## NbWMo3 (I4mm), (110) surface, 8.9 Å film
DFT-PBEsol results
work function: 4.61 eV

## CoNi2Zn (R-3m)
DFT-HSE06 results
calculated band gap: 0.00 eV

## hexagonal SnTi4N2O (P-6m2, No. 187), neutral Ti vacancy (V_Ti) (6-fold site), relative to the pure elements, supercell of 32 atoms
DFT-HSE06 results
remark: doubtful: it includes the strain energy of another functional's geometry
formation energy: 1.31 eV

## tetragonal Pt3Rh (I4/mmm, No. 139), Rh-site Fe (Fe_Rh), on 1 of 8 sublattice sites
DFT-r2SCAN results
lattice constant a: 3.902 Å
lattice constant c: 7.850 Å
mean distance from the doped site to its 12 nearest neighbours: 2.739 Å
change in volume per atom: 0.322 %